Compound, System, Method, Remark, O K-edge absorption intensity at the top of peak 1 of 3 (as a cross section) [Mb], O K-edge XAS peak cross-section (peak 2 of 3) [Mb], O K-edge NEXAFS cross section at the 3rd of 3 maxima [Mb]
amorphous InGaZnO_x (In/Ga/Zn molar ratio 2/3/1), "O atom (neighbours Ga at 1.81 Å (which has 4 O), In at 2.11 Å (6 O), In at 2.15 Å (5 O)), defect-free, quenched sample 8, 1 eV broadening, energy scale calibrated to ZnO's measured peak", LAK with a full core hole on r2SCAN geometries, not checked against measurements; a learned potential made the glass, 1.19, 0.69, 0.29